Calculated properties

| Compound | Symmetry | System | Method | Remark | Result |
|---|---|---|---|---|---|
| IrAl | Pm-3m | substitutional Ti on the Ir sublattice at an anti-phase boundary on (110), 1/2[1-11] translation, with the structure then moved off ideal parallel to the fault plane | r2SCAN meta-GGA | not checked against measurements; the reference site may not be converged; the guest's magnetic state differs between sites | E_seg at the site nearest the fault plane, negative for binding -0.749 eV |
| 3C-SiC | - | oxygen–hydrogen defect pair (O_C–H_i), 3C polytype, charge +1, C2v symmetry, local vibrational mode: the highest of 3 | r2SCAN meta-GGA | - | ω_harm 1848 cm⁻¹; harmonic vibrational frequency (90-site supercell, single k-point) 1872 cm⁻¹; harmonic wavenumber with deuterium substituted for the hydrogen atom of the defect 1330 cm⁻¹ |
| Ni2Si | Pnma | vacancy-assisted beryllium migration, Ni-site species + V_Ni pair, cell setting with b < a < c | r2SCAN meta-GGA | not checked against measurements; activation energies built on it missed their lab check | diffusion barrier along [010] 1.24 eV; in-plane (001) migration barrier, upper bound 1.47 eV; upper-bound activation energy for migration in three dimensions 1.50 eV; highest saddle-point energy for solute jumps, relative to the most stable solute–vacancy pair 1.14 eV |
| TiAlN2 | I41/amd | tantalum substitutional on titanium (Ta_Ti), alloy with ordered site occupancies | RPBE on r2SCAN geometries | not checked against measurements | heat of solution of tantalum (references: bulk Ta and bulk Ti) 1.59 eV |
| BaF2(111) | - | reaction BaH* + F* → Ba vacancy + BaHF(g) at a top Ba atom (originally bonded to 7 F), 1.48 nm² cell | r2SCAN+rVV10 | not checked against measurements | etch product desorption energy 5.87 eV |
| clean α-Al2O3(0001) surface | - | C atom (bonded to 3 H and B; C-B 1.62 Å) of intact adsorbed BMe3, θ = 0.73 nm⁻² | r2SCAN ΔSCF on r2SCAN+rVV10 geometries | its lab check passed, but had no case like this | BE(C 1s) relative to E_vac of the surface prior to adsorption (single-line experimental calibration) 288.50 eV |
| monoclinic HfO2 | P21/c | magnesium–hydrogen defect pair (Mg_Hf–H_i), total spin moment of 1 μB in the 0 charge state and 0 μB in the -1 charge state | r2SCAN meta-GGA | one charge is never the lowest (negative U) | ΔQ (0/-1) 2.98 amu^½ Å; largest shift in atomic position between the relaxed 0 and -1 charge states 0.23 Å |
| α-cristobalite SiO2(101) surface with 4.9 single silanol groups/nm² | - | reaction Mg-O-H* + AlMe3 → Mg-O-AlMe2* + CH4 (next cycle's ligand exchange; following O-H* + MgCp2 → O-Mg(C5H5)* + CpH and then O-Mg(C5H5)* + H2O → O-Mg(OH)* + CpH; the grafted Mg is bonded to two O and one OH of the surface), slab area 1.63 nm² per cell | RPBE//r2SCAN+rVV10 | r2SCAN+rVV10 missed its lab check on barriers; other bonds change too; the reference surface relaxed to a lower form; the starting fragment isn't quite the equation's; the surface rearranged as it relaxed | activation energy from the adsorbed state 1.08 eV |
| Si(100)-(2×1) with the dangling bond of every dimer atom saturated by one F | - | surface Si atom (bonded to F and 2 Si, and to C of the adsorbate; 1.4 Å below the adsorbate-free surface's top heavy atom) beside reacted CO2 (inserted into a surface Si-Si bond), θ = 0.85 nm⁻² | HSE06 ΔSCF on r2SCAN+rVV10 geometries | other products may be lower | BE(Si 2p3/2) relative to E_vac of the surface prior to adsorption (single-line experimental calibration) 107.16 eV; Si 2p3/2 chemical shift referenced to the substrate's own Si 2p3/2 line 1.44 eV |
| INT3 of Si-O bond hydrolysis in the Si(OSiH3)F2-OSiH3 cluster model of SiO2 in water | - | 2 further explicit waters, in pure water, associative path; at this point: adduct | B3LYP-D4/C-PCM | - | length of the Si–O bond to the leaving group 1.877 Å |
| reaction Rh(Me-amd)(CO)2* → Rh(CO)2* + Me-amd* on Rh(111) precovered with 5.7 NH per nm² | - | 1.57 nm² cell, Me-amd: N,N'-dimethylacetamidinate | RPBE//rev-vdW-DF2 | the barrier may be too high, as the path starts above the reactants' lowest state | activation barrier relative to the adsorbed reactant 1.06 eV; energy of the activated complex relative to the reactant in the gas phase 0.80 eV |
| Co atom dissolved interstitially in amorphous GeSe | - | charge: 0, configurational average over supercells | DD-PBE0 on r2SCAN geometries | not checked against measurements; a learned potential made the glass; an electronic state is unsure; a lower path may be missing; charge or spin leaves the guest in some cells | migration energy barrier to a distance of 10 Å, referenced to the lowest site 1.27 eV |
| amorphous indium gallium zinc oxide with an atomic ratio of In:Ga:Zn = 5:1:6 | - | Zn atom (bonded to 4 O; 2.41 Å from the defect) at interstitial H (charge -1; as a hydroxyl; nearest metals Zn at 2.4 Å, In at 2.4 Å, Zn at 2.4 Å, In at 2.5 Å and Zn at 2.9 Å) | r2SCAN meta-GGA | such values missed their lab check; a learned potential made the glass; the structure isn't a minimum in HSE06; it may ionize in a larger cell; metals trap two of the electrons, and in HSE06 such forms are almost never as stable as charge +1 | QCC C_Q for Zn-67 -18.9 MHz; asymmetry parameter η of the electric field gradient tensor 0.29 |
| zinc-blende GaAs | F-43m | gallium–vacancy defect pair (Ga_As–V_As), total spin moment of 0 μB in the +1 charge state and 1 μB in the 0 charge state, with a metastable structure in the 0 charge state | r2SCAN meta-GGA | - | ΔQ (+1/0) 6.51 amu^½ Å; largest shift in atomic position between the relaxed +1 and 0 charge states 0.52 Å |
| pristine (0001) surface of hexagonal La2O3 | - | ordered monolayer of the phosphonic acid C6H7O3P (R-PO(OH)2 → RPO3H* + H*, R = phenyl, H* on a surface anion), coverage 2.99 molecules nm⁻², 2 per surface cell | r2SCAN+rVV10 on rev-vdW-DF2 geometries | not checked against measurements; protons moved, so the layer isn't quite the equation's product; includes a rearrangement of the surface | SAM formation energy per molecule vs the unfunctionalized surface and gas-phase precursor (negative if exothermic) -4.28 eV |
| a single Na adatom on Ti(0001) | - | - | DFT (PBEsol) | the program warned about an electronic state | shortest distance to an Ti atom at the transition state of the lowest-barrier hop 3.15 Å; vertical distance above the clean surface's outermost atom at the saddle of the minimum-barrier hop 2.75 Å; magnitude of the adatom's Hirshfeld spin moment at the transition state of the lowest-barrier hop 0.01 Bohr magnetons |
| Cu3Sn | Pmmn | D0a with b < c < a, tensile loading in the [001] direction, remaining five stress components at zero | DFT (PBEsol) | not checked against measurements | engineering strain at the peak of the tensile stress–strain curve 15 % |
| rutile SnO2 | P42/mnm | Ag on Sn's site, charge 0, spin 1/2, about C2h symmetry, nucleus: O with 1 Ag at 2.03 Å and 2 Sn at 2.07 to 2.09 Å, 2.03 Å from the atom with the most spin, mean of 2 alike | DD-PBE0 on HSE06 geometries | - | ¹⁷O isotropic hyperfine coupling constant -14.6 MHz; electron–nuclear dipolar coupling constant T for ¹⁷O (A∥ = A_iso + 2T) -6.65 MHz; eQV_zz/h at the ¹⁷O nucleus 9.39 MHz; spin-up minus spin-down electron count in the atom's Voronoi cell 0.036 electrons |
| gas-phase dissociative electron attachment e⁻ + Ga(OH)(Me-amd)2 → Ga(Me-amd)2⁻ (rearranged) + OH | - | Me-amd: N,N'-dimethylacetamidinato | B2GP-PLYP-D3(BJ)//ωB97X-D3(BJ) | not checked against measurements | 0 K thermochemical threshold energy 3.40 eV |
| amorphous In-Ga-Zn oxide (In:Ga:Zn = 4:2:3) | - | O atom (bonded to 2 In and 1 Ga; 2.91 Å from the defect) at an O vacancy with one H 2.2 Å away (charge -1; as H on metal; the missing O was bonded to 2 In and 2 Ga; the metals nearest to the vacant site are In at 1.5 Å, Zn at 1.7 Å, In at 2.3 Å, Ga at 2.8 Å and Ga at 3.7 Å) | r2SCAN meta-GGA | such values missed their lab check; a learned potential made the glass; metals trap two of the electrons, and in HSE06 such forms are almost never as stable as charge +1 | ¹⁷O C_Q 4.76 MHz; asymmetry parameter η of the electric field gradient tensor 0.32 |
| Ru2Al3 | I4/mmm | vacancy-assisted nickel migration, substitutional on the Al site, paired with V_Al | r2SCAN meta-GGA | not checked against measurements | impurity–vacancy binding energy (positive if attractive) 0.08 eV |
| the reaction Al(CH3)2Cl* → Al(CH3)2* + Cl* on Al/Ni-terminated NiAl(110) precovered with 12.8 Al per nm² | - | 0.94 nm² cell | harmonic transition-state theory on RPBE//rev-vdW-DF2 | an adsorbed state may be short-lived; the surface itself rearranges; further bonds break past the saddle | log₁₀(k_−1/s⁻¹), reverse step, per site with θ = 1 for each reacting adsorbate, T = 300 °C 9.7 |
| amorphous InGaZnO4 of low density (5.24 g/cm³) | - | O atom (neighbours Ga at 1.86 Å (which has 4 O), Ga at 1.86 Å (4 O), Ga at 1.88 Å (4 O)), defect-free, quenched sample 7, 1 eV broadening, energy scale calibrated to ZnO's measured peak | LAK with a full core hole on r2SCAN geometries | not checked against measurements; a learned potential made the glass | O K-edge peak absorption cross section (single peak) 1.23 Mb |
| the reaction AlH3(N(CH3)3)* → AlH3* + N(CH3)3* on Al-terminated RuAl(100) precovered with 2.5 Me-amd per nm² | - | 1.61 nm² cell, Me-amd: N,N'-dimethylacetamidinate | optB88-vdW//rev-vdW-DF2 | the same calculation in rev-vdW-DF2 missed its lab check on clean surfaces' barriers; only an estimate, as no saddle converged | activation barrier relative to the adsorbed reactant 0.43 eV |
| Ti substituting for Mo in an isolated 2H-MoS2 monolayer biaxially stretched by 4% | - | - | HSE06 hybrid DFT | such values missed their lab check | (0/-) defect level above the top of the valence band 0.65 eV; (0/-) defect level below the bottom of the conduction band 0.64 eV; (0/-1) charge transition level relative to the vacuum level -5.51 eV; (-/2-) defect level above the top of the valence band 1.58 eV; (-/2-) defect level below the bottom of the conduction band -0.30 eV; (-1/-2) charge transition level relative to the vacuum level -4.57 eV |
| bare Cu(100) | - | Cl atom (in Cl5Si2; bonded to Si, and to Cu of the surface; Cl-Si 2.17 Å, Cl-surface Cu 2.55 Å) of reacted Si2Cl6 (split into Cl5Si2 (on Cu) and Cl (on Cu)), coverage 0.99 per nm² | RPBE ΔSCF on r2SCAN+rVV10 geometries | not checked against measurements; other products may be lower | Cl 2p3/2 BE shift (after adding the work function of the surface without adsorbates, reference: Cl attached to Si in Si2Cl6 vapor) -2.81 eV |
| aqueous-phase Si–O bond breaking in the Si(OH)3-OB(OH)2 borosilicate-glass cluster model by anionic OH⁻ with N(CH3)4⁺ | - | 3 additional explicit water molecules, 1 M preassociated etchant, associative pathway | PBE0-D3(BJ)/SMD//B3LYP-D4 | this method missed its lab check | reactant-complex free energy at 25 °C, referenced to the free reactants -34.8 kJ mol⁻¹; free energy of activation from the separated reactants to the first transition state at 25 °C (Si–O bond formation with 2 hydrogen transfers) 24.6 kJ mol⁻¹; G_rel of the intermediate (adduct, 25 °C, separated reactants as reference) -4.8 kJ mol⁻¹; Gibbs energy at 25 °C of the second transition state, where the silicon–oxygen bond breaks, referenced to infinitely separated reactants 13.0 kJ mol⁻¹; ΔG of the product complex vs. separated reactants (25 °C) -36.1 kJ mol⁻¹ |
| amorphous In-Ga oxide (In:Ga = 1:1) | - | O atom (neighbours Ga at 1.85 Å (which has 4 O), Ga at 1.88 Å (4 O), Ga at 1.95 Å (4 O)), defect-free, quenched sample 7, 1 eV broadening, energy scale calibrated to ZnO's measured peak | r2SCAN with half a core hole | not checked against measurements; a learned potential made the glass | X-ray absorption cross-section σ at O K-edge peak 1 of 2 1.46 Mb; X-ray absorption cross-section σ at the 2nd of 2 O K-edge peaks 0.97 Mb |
| monoclinic ZrO2 | P21/c | fluorine–nitrogen defect pair (F_O–N_O), charge -1, spin 1/2, on the O site with 4 Zr at a mean 2.21 Å and the O site with 3 Zr at a mean 2.09 Å, about C1 symmetry, nucleus: Zr with 6 O at 2.10 to 2.30 Å and 1 F at 2.18 Å, with the most spin | r2SCAN on HSE06 geometries | - | spin-up minus spin-down electron count in the atom's Voronoi cell 0.283 electrons |
| amorphous In-Ga-Zn oxide (In:Ga:Zn = 1:4:1) | - | Ga atom (bonded to 4 O; 3.56 Å from the defect) at an O vacancy holding one H (charge -1; as H on metal; the missing O was bonded to 3 Ga; nearest metals Ga at 1.7 Å, Ga at 1.7 Å, Ga at 1.7 Å, Ga at 3.5 Å and Ga at 3.7 Å) | r2SCAN meta-GGA | not checked against measurements; a learned potential made the glass; metals trap two of the electrons, and in HSE06 such forms are almost never as stable as charge +1; without the cell's charged background, about 0.2 eV higher per unit of positive charge; with the core hole its sign may differ | initial-state Ga 1s core-level binding energy shift relative to the Ga average in the defect-free film -0.57 eV; change in the atom's initial-state Ga 1s binding energy on introducing the defect -0.04 eV |
| free-standing ZrO2 slab (parent phase: tetragonal P42/nmc, orientation: (101), cation layers: 6) | - | a × b × c = 3.6 × 3.6 × 5.2 Å for indexing, unterminated, 1 Y_Zr and 1 H_i in a 45 Å² surface cell, dopants in the surface-most cation layer | PBEsol on r2SCAN+rVV10 geometries | the same calculation in r2SCAN+rVV10 missed its lab check; the doped film is only metastable with the dopants in the middle | Y seg. energy vs. mid-slab position (favourable when negative) -1.844 eV per Y |
| Y2O3(111) (bixbyite, hydroxylated, bridging OH: 3.1 nm⁻²) | - | O atom (in C5H7O2; bonded to C, and to 2 Y of the surface) of reacted acetylacetone (enol) (split into C5H7O2 (on Y) and H (on O)), θ = 0.52 nm⁻² | r2SCAN+rVV10 | other products may be lower | length of the O–C bond 1.27 Å; shortest adsorbate–surface O–Y distance 2.51 Å; maximum bond length r_max(O–Y_surf) 2.72 Å; height along the surface normal, measured from the adsorbate-free slab's topmost heavy atom 0.1 Å |